DFT (PBEsol) run on CsNa4H5 (C2/m) finished: static εr = 10.9
DFT (r2SCAN) run on ordered Cd0.25Mg0.75O (R-3m, #166) finished: static εr = 12.2